We ran r2SCAN on yttrium-doped GaSb (F-43m) with a dopant concentration of 5.5×10²⁰ atoms/cm³ (3.12% of the gallium replaced) (neutral-dopant supercell, cell held at the pristine r2SCAN+rVV10 lattice, point symmetry 3m at the site, spin-orbit coupling omitted) (remark: not checked against measurements; another form is close in energy, and other methods may prefer it) and found that its host-core-aligned shift of the valence band maximum (VBM) with doping is 0.070 eV, its remaining spectral weight at the top of the valence band is 90 %, its yttrium character of the valence band edge is 1.8 %, its doping-induced conduction band edge shift (aligned at the host cores) is 0.062 eV, its Bloch character retained by the conduction band edge is 85 % and its percentage contribution of yttrium to the conduction band minimum (CBM) is 0.5 %.
We ran LAK on r²SCAN+rVV10 geometries on tellurium-doped 2H-WS2 (P63/mmc) at a doping level of 7.7×10²⁰ atoms/cm³ (2.08% S-site substitution) (non-SOC calculation, bulk layered phase, ordered array of charge-neutral dopants, undoped lattice constants from r2SCAN+rVV10) (remark: not checked against measurements) and found that its host-core-aligned shift of the valence band maximum (VBM) with doping is 0.011 eV, its remaining spectral weight at the top of the valence band is 99 %, its tellurium character of the valence band edge is 0.7 %, its doping-induced conduction band edge shift (aligned at the host cores) is -0.023 eV, its Bloch character retained by the conduction band edge is 98 % and its percentage contribution of tellurium to the conduction band minimum (CBM) is 1.9 %.
We ran TASK on r²SCAN geometries on Ta-doped rutile GeO2 (P42/mnm) with 6.25% of the Ge sites substituted (2.2×10²¹ cm⁻³) (periodic neutral impurities, r2SCAN lattice of the undoped host, spin-orbit coupling neglected) (remark: not checked against measurements) and found that its host-core-aligned shift of the valence band maximum (VBM) with doping is -0.043 eV, its remaining spectral weight at the top of the valence band is 99 %, its tantalum character of the valence band edge is 0.1 %, its VBM spin splitting (minority − majority) is -0.007 eV, its doping-induced conduction band edge shift (aligned at the host cores) is 0.272 eV and its Bloch character retained by the conduction band edge is 90 %.
When α-Ga2O3 (R-3c) with Si on 6.25% of the Ga sites (2.6×10²¹ cm⁻³) (periodic array of neutral dopants, at the undoped r2SCAN lattice, no spin-orbit coupling) is calculated with r2SCAN (remark: not checked against measurements), the host-core-aligned shift of the valence band maximum (VBM) with doping is -0.024 eV, the remaining spectral weight at the top of the valence band is 91 %, the silicon character of the valence band edge is 0.1 %, the doping-induced conduction band edge shift (aligned at the host cores) is -0.147 eV, the Bloch character retained by the conduction band edge is 99 % and the percentage contribution of silicon to the conduction band minimum (CBM) is 2.1 %.
When 4H-SiC (P63mc) with Pb on 2.78% of the C sites (1.3×10²¹ cm⁻³) (periodic array of neutral dopants, site beside 4 Si (hexagonal), at the undoped r2SCAN lattice, site symmetry 3m, no spin-orbit coupling) is calculated with TASK on r²SCAN geometries (remark: not checked against measurements; another form is close in energy, and other methods may prefer it), the host-core-aligned shift of the valence band maximum (VBM) with doping is -0.215 eV, the remaining spectral weight at the top of the valence band is 78 %, the lead character of the valence band edge is 1.2 %, the doping-induced conduction band edge shift (aligned at the host cores) is -0.087 eV, the Bloch character retained by the conduction band edge is 89 % and the percentage contribution of lead to the conduction band minimum (CBM) is 5.9 %.
We ran LAK on r²SCAN geometries on InAlP2 (P-4m2) with Mg on 6.25% of the Al sites (6.8×10²⁰ cm⁻³) (ordered alloy, periodic array of neutral dopants, at the undoped r2SCAN lattice, no spin-orbit coupling) (remark: not checked against measurements) and found that its host-core-aligned shift of the valence band maximum (VBM) with doping is 0.047 eV, its remaining spectral weight at the top of the valence band is 98 %, its magnesium character of the valence band edge is 0.3 %, its doping-induced conduction band edge shift (aligned at the host cores) is 0.051 eV, its Bloch character retained by the conduction band edge is 98 % and its percentage contribution of magnesium to the conduction band minimum (CBM) is 0.3 %.
When manganese-doped GaAs (F-43m) with a dopant concentration of 6.9×10²⁰ atoms/cm³ (3.12% of the gallium replaced) (periodic doping, neutral charge state, lattice vectors held at pristine r2SCAN values, -43m symmetry at the dopant, SOC off) is calculated with r2SCAN (remark: not checked against measurements), the host-core-aligned shift of the valence band maximum (VBM) with doping is 0.084 eV, the remaining spectral weight at the top of the valence band is 80 %, the manganese character of the valence band edge is 8.2 %, the VBM spin splitting (minority − majority) is -0.316 eV, the doping-induced conduction band edge shift (aligned at the host cores) is 0.067 eV and the Bloch character retained by the conduction band edge is 92 %.
We ran r2SCAN on cubic SrTiO3 (Pm-3m) with Sn on 12.5% of the Ti sites (2.1×10²¹ cm⁻³) (periodic array of neutral dopants, at the undoped r2SCAN lattice, no spin-orbit coupling) (remark: not checked against measurements; forms that distort the whole host were lower) and found that its host-core-aligned shift of the valence band maximum (VBM) with doping is -0.053 eV, its remaining spectral weight at the top of the valence band is 100 %, its tin character of the valence band edge is 0.0 %, its doping-induced conduction band edge shift (aligned at the host cores) is 0.064 eV, its Bloch character retained by the conduction band edge is 61 % and its percentage contribution of tin to the conduction band minimum (CBM) is 0.0 %.
We ran TASK on r²SCAN geometries on P63mc ZnO containing 1.2×10²¹ cm⁻³ of Re_Zn substitutional defects (2.78% of Zn sites) (neutral-dopant supercell, cell held at the pristine r2SCAN lattice, point symmetry 1 at the site, spin-orbit coupling omitted) (remark: not checked against measurements; another form is close in energy, and other methods may prefer it) and found that its host-core-aligned shift of the valence band maximum (VBM) with doping is -0.055 eV, its remaining spectral weight at the top of the valence band is 81 %, its rhenium character of the valence band edge is 0.9 % and its VBM spin splitting (minority − majority) is 0.022 eV.
We ran LAK on r²SCAN geometries on Si:O (Fd-3m, 3.12 at.% substitutional, N_O = 1.5×10²¹ cm⁻³) (neutral dopants in a periodic supercell, undoped r2SCAN lattice parameters, C2v site symmetry, without SOC) (remark: not checked against measurements; the host is distorted throughout the cell) and found that its host-core-aligned shift of the valence band maximum (VBM) with doping is -0.122 eV, its remaining spectral weight at the top of the valence band is 72 %, its oxygen character of the valence band edge is 2.0 %, its doping-induced conduction band edge shift (aligned at the host cores) is 0.019 eV, its Bloch character retained by the conduction band edge is 88 % and its percentage contribution of oxygen to the conduction band minimum (CBM) is 1.7 %.
When cubic SrTiO3 (Pm-3m) with a 6.25% Sn fraction on the Ti sublattice (1.0×10²¹ cm⁻³) (periodic neutral impurities, r2SCAN lattice of the undoped host, spin-orbit coupling neglected) is calculated with r2SCAN (remark: not checked against measurements; forms that distort the whole host were lower), the host-core-aligned shift of the valence band maximum (VBM) with doping is -0.023 eV, the remaining spectral weight at the top of the valence band is 100 %, the tin character of the valence band edge is 0.0 %, the doping-induced conduction band edge shift (aligned at the host cores) is 0.056 eV, the Bloch character retained by the conduction band edge is 74 % and the percentage contribution of tin to the conduction band minimum (CBM) is 0.0 %.
We ran r2SCAN on CdTe (F-43m) with Br on 3.12% of the Te sites (4.5×10²⁰ cm⁻³) (periodic array of neutral dopants, at the undoped r2SCAN+rVV10 lattice, no spin-orbit coupling) (remark: not checked against measurements) and found that its host-core-aligned shift of the valence band maximum (VBM) with doping is -0.060 eV, its remaining spectral weight at the top of the valence band is 96 %, its bromine character of the valence band edge is 0.5 %, its doping-induced conduction band edge shift (aligned at the host cores) is -0.113 eV, its Bloch character retained by the conduction band edge is 96 % and its percentage contribution of bromine to the conduction band minimum (CBM) is 1.1 %.